| formula | space group | system | functional | result | measured |
|---|---|---|---|---|---|
| Sc2In2AlN5 | C2/m | +1.5% uniaxial strain along [010], other dimensions held | r²SCAN | electron band mass 0.57 m₀ | - |
| NbP | P-6m2 | - | PBEsol | density 6.598 g/cm3; mean nearest-neighbour (NN) spacing 2.524 Å; a 3.292 Å; unit-cell parameter c 3.321 Å; mean P-site bond distance (CN = 6) 2.524 Å | NbP (β, I41md): density = 6.54 g/cm³ (X-ray) |